crystal & space group & case & functional & remark & reciprocal of the direction-averaged inverse hole effective mass [mₑ] \\
\hline
orthorhombic InY$_{3}$S$_{6}$ & Cmc2$_{1}$ & - & PBEsol & doubtful & 0.634 \\
trigonal BeSe & P$\bar{3}$m1 & in the BeS lattice & r2SCAN+D3(BJ) & - & 0.444 \\